## melt-quenched amorphous InGaZnO4 (quench rate 270 K/ps), Ga atom (bonded to 4 O; 3.20 Å from the defect) at interstitial H (charge -1; as H on metal; nearest metals Ga at 1.6 Å, Zn at 3.0 Å, In at 3.0 Å, Zn at 3.1 Å and Ga at 3.2 Å)
r²SCAN results
remark: not checked against measurements; a learned potential made the glass; usually not the lowest form at this charge; includes a lasting rearrangement of the glass; without the cell's charged background, about 0.2 eV higher per unit of positive charge; with the core hole its sign may differ
Ga 1s binding energy shift without final-state effects, relative to the Ga average in the defect-free film: 0.28 eV
defect-induced initial-state shift in the Ga 1s binding energy of the same atom: 0.13 eV